1. Zr₃SiO₈ (No. 121): LDA bulk modulus B 240 GPa
2. Ti₃Pd₄Zn₄ (No. 12): r2SCAN calculated density 8.20 g/cm³, energy above the lowest-energy combination of other phases 162 meV/atom, cohesive energy (E_coh) 3.68 eV per atom, N(EF) 0.40 per eV per atom
3. AuGaTeS (No. 9): r2SCAN+rVV10 volume per atom 25.1 Å³ per atom
4. CuGeF₆ (No. 2): r2SCAN (remark: without scattering by spins) lattice thermal conductivity κa at 300 K from r2SCAN BTE calculations 4.13 W/mK, BTE-calculated b-direction phonon thermal conductivity κph at 300 K in r2SCAN 3.92 W/mK, lattice contribution to the c-axis thermal conductivity at 300 K from Boltzmann transport theory at the r2SCAN level 6.46 W/mK, directionally averaged lattice thermal conductivity κl at 300 K for a monoisotopic composition (Peierls–Boltzmann equation, r2SCAN) 4.98 W/mK, max. principal κL (300 K, BTE, r2SCAN) 6.52 W/mK
5. NdIr₃B₂ (No. 191): r2SCAN volume per atom 13.7 Å³ per atom
6. CaMg₂H₆ (No. 123): HSE06 HSE06 frequency of the strongest IR mode 583 cm-1, band strength A of the most intense infrared absorption with the HSE06 hybrid functional 7489 km/mol per formula unit, summed intensity of all IR-active modes per unit volume with the HSE06 hybrid functional 159.25 km/mol per Å³, strongest IR line intensity normalized to the sum of all IR intensities, calculated with HSE06 44 %, ω_max(Γ) in HSE06 without LO-TO splitting 1775 cm-1
7. BaLu₂O₄ (No. 62): r2SCAN (remark: without LO-TO splitting) highest-frequency Γ mode without LO–TO splitting 581 cm-1
8. zircon-type gadolinium vanadate: r2SCAN phonon mean free path at 50% cumulative lattice thermal conductivity at 300 K (BTE, r2SCAN) 38.3 nm, four-phonon contribution to the total scattering rate of heat-carrying phonons at 300 K (BTE, r2SCAN) 6.0 %, κL(isotopically pure)/κL(natural) − 1 (r2SCAN, 300 K) 0.43 %